DFT results

Sr<sub>2</sub>Pt<sub>2</sub>AlGa<sub>3</sub>Si<sub>2</sub> in No. 5 | DFT-PBEsol | volume: 20 Å³/atom
CrSiTe3 in R-3, B substituting for Si, 1 in 6 | SevenNet-0+D3(BJ) (machine-learned potential) | substitution energy E<sub>sub</sub>: 0.6 eV
Hf<sub>5</sub>NbRu<sub>6</sub> in No. 71, (001)-oriented surface, 6.8 Å slab | DFT-HSE06 | computed band gap: 0.0 eV
Zr2PtGe, (010) film, about 8 Å thick (on the ordered crystal's own axes), with Ag for the outermost Pt | DFT-PBEsol | WF: 3.8 eV
O1-nickel dioxide, substitutional cadmium impurity at the nickel site (Cd<sub>Ni</sub>), 11.1% Cd substitution | MS1 | net μ<sub>spin</sub> per cell: 2 Bohr magnetons | highest spin moment of any atom: 0.274 Bohr magnetons
Sr<sub>2</sub>Zn<sub>6</sub>Ga<sub>3</sub> in No. 189, (10-10)-oriented surface, 13.3 Å slab | DFT-PBEsol | surface energy γ: 0.8 J m⁻²
YScAu2Ga2, (11-20) film, about 9 Å thick | DFT-PBEsol | a-axis lattice constant: 6.772 angstrom | cell parameter along the b axis: 7.647 angstrom | mean distance to the closest neighbouring atom: 2.683 angstrom | height difference Δz between the highest and lowest atoms: 7.104 angstrom
InAlAsSb in No. 160, neutral arsenic self-interstitial (As<sub>i</sub>), 28-atom supercell | DFT-r2SCAN | max. displacement of host atoms: 1.035 angstrom